Task: estimate the r²SCAN result for trigonal GePbSi (space group P-3m1) (+1.2% biaxial strain in the (0001) plane).
Answer: volume 27 Å³/atom

Q: What does HSE give for Zr8Cr (space group I4/mmm)?
A: The density of states within about 0.2 eV of the Fermi level is 1.070 states/eV per atom.